Calculations on S4V3 (P6_3/m, no. 176) with DFT-r2SCAN yield a net magnetic moment μ of 0.0 Bohr magnetons per atom.
Calculations on SiS2-type BeCl2 (at 300 kelvin) with r2SCAN+rVV10 yield a lattice thermal conductivity along the a axis of 0.94 W/m·K, a lattice contribution to the b-axis thermal conductivity of 0.83 W/m·K and a c-axis lattice thermal conductivity of 13 W/m·K.
With r2SCAN + spin-orbit coupling, we obtain for hole-type charge carriers in Cu3Au-type Pd3Sn (remark: The undoped crystal's own electrons and holes change the coefficient by 10 μV/K or more up to 10²¹ per cm³ at 300 K, up to 10²¹ at 600 K and up to 10²¹ at 900 K, and the second set's often at heavier doping and lower temperature too. Those values hang on the overlap, and on giving electrons and holes the same relaxation time) a Seebeck coefficient (1e+18 cm⁻³ doping, 900 K) of 61 μV/K, a Seebeck coefficient (1e+19 cm⁻³ doping, 900 K) of 61 μV/K, a Seebeck coefficient (1e+20 cm⁻³ doping, 900 K) of 64 μV/K and a Seebeck coefficient (1e+21 cm⁻³ doping, 900 K) of 75 μV/K.
With DFT-r2SCAN, we obtain for N5Y4Zr (I4/m, no. 87) (remark: without LO-TO splitting) a maximum zone-center phonon frequency (no LO-TO splitting) of 504 1/cm.